wurtzite aluminum arsenide [P6₃mc], (213̄0) surface | r2SCAN | surface energy σ 0.79 J m-2
PdZn₂O₃ [Immm] | r2SCAN+rVV10 | modulus of rigidity (G) 31 GPa | tensile modulus 86 GPa
GaBeBO₄ [R3̄], (0001) surface | r2SCAN | surface energy σ 1.19 J m-2
CrLi₃F₆ [P2₁/c] | harmonic phonons (r2SCAN+U, with PBEsol+U's Born charges) | softest zone-centre optic mode frequency (r²SCAN+U, negative when imaginary) 80 cm^-1 | highest Γ-point phonon frequency without LO-TO splitting (r2SCAN+U) 596 cm^-1 | wavenumber of the softest cell-doubling mode from r²SCAN+U (negative when imaginary) 47 cm^-1 | r2SCAN+U most negative phonon frequency (0 if no imaginary modes) 0 cm^-1 | highest lattice vibrational frequency from r2SCAN with a Hubbard U correction 670 cm^-1 | average phonon frequency (r2SCAN+U) 317 cm^-1